Simulation summary

When titanium nitride (001)/magnesium aluminate (001) is calculated with r²SCAN+rVV10, the separation between the metal and substrate slabs is 2.08 angstrom.
We ran r²SCAN+rVV10 on a cubic calcium sulfide (100)/orthorhombic Na2PtO2(001) junction and found that its ideal work of separation (W_sep) is 0.567 J m-2, its shortest interatomic distance across the interface is 2.42 angstrom and its interfacial dipole energy is 1.11 eV.
When an AlB2-type ThNi2(0001)/cubic calcium oxide (100) junction is calculated with r²SCAN+rVV10 (remark: this method failed a lab check: work of separation), the ideal work of separation (W_sep) is 1.18 J m-2.
We ran r²SCAN+rVV10 on a cubic FeCo(110)/cubic boron phosphide (110) junction and found that its shortest interatomic distance across the interface is 2.02 angstrom and its interfacial dipole energy is -0.166 eV.
We ran r²SCAN+rVV10 with HSE06 band edges on P-4m2 InGaP2(100) [zincblende (110)] on P-4m2 AlGaAs2(100) [zincblende (110)] and found that its valence-band edge of InGaP2 above that of AlGaAs2 is -0.112 eV and its conduction-band edge of InGaP2 above that of AlGaAs2 is -0.0816 eV.
When a fluorite-type PtIn2(111)/cubic calcium sulfide (100) junction is calculated with r²SCAN+rVV10, the shortest interatomic distance across the interface is 2.67 angstrom and the interfacial dipole energy is 1.14 eV.
We ran r²SCAN+rVV10 with HSE06 band edges on cubic barium zirconate (110) grown on tetragonal platinum(II) sulfide (101) and found that its valence-band edge of BaZrO3 above that of PtS is -2.86 eV and its conduction-band edge of BaZrO3 above that of PtS is 0.256 eV.
We ran HSE06 with spin–orbit coupling on the In0.25Ga0.75As0.3125Sb0.6875–InAlAs (In fraction 0.1875) heterointerface grown on InP(001) and found that its conduction-band edge of In0.1875Al0.8125As above that of In0.25Ga0.75As0.3125Sb0.6875 is 0.301 eV, its valence-band edge of In0.25Ga0.75As0.3125Sb0.6875 above that of In0.1875Al0.8125As is 1.07 eV and its calculated band gap of In0.1875Al0.8125As is 1.75 eV.
We ran r²SCAN+rVV10 on Pm-3m ScAl3(111) on Fm-3m Al(111) and found that its ideal work of separation (W_sep) is 2.03 J m-2, its shortest interatomic distance across the interface is 2.63 angstrom and its ΔΦ (ScAl3 relative to Al) is 0.232 eV.
When a rutile-type ruthenium dioxide (100)/trirutile zinc antimonate (100) junction is calculated with r²SCAN+rVV10, the shortest interatomic distance across the interface is 1.99 angstrom and the interfacial dipole energy is -1.25 eV.
We ran r²SCAN on a (013) slab of monoclinic NbV2W7 (space group P2/m) and found that its work function Φ is 4.4 eV.
We ran r²SCAN on Mo2Ni3P (space group P63/mmc) and found that its ΔHf is -0.3 eV per atom.